Calculated properties

formula & symmetry & theory & volume-normalized absorption cross section of a small nanosphere in water (400–700 nm) [μm²/μm³] & volume-normalized absorption cross section of a small nanosphere in water (700–1350 nm) [μm²/μm³] \\
\hline
LaMg5Ag2 & Immm & r²SCAN & 22 & 4.0 \\